Computed values

Ga3O6Rh in P2_1/c / r²SCAN / shear modulus 77 GPa / Young's modulus 202 GPa
TiWO4 in I41md, (100) surface / PET-MAD / adsorption energy of whole NH3 by a learned potential, which relaxed the structures -2.03 eV
Cu24Ge7Se in Imm2 / GGA-PBEsol / shear modulus 47 GPa / Young's modulus 127 GPa
HgNbTa2 in P4/nmm, (001) facet, sites: 1 / RPA, on RPBE's structures / adsorption energy of H in the RPA 0.10 eV